DFT results

orthorhombic HfTi5Ga6 [Immm], neutral Ti antisite on the Ga site (next to 4 Ga, 1 Hf and 7 Ti), 36-atom cell by HSE06 -> density of electronic states g(E) within roughly 0.4 eV on either side of the Fermi level 0.558 states/eV per atom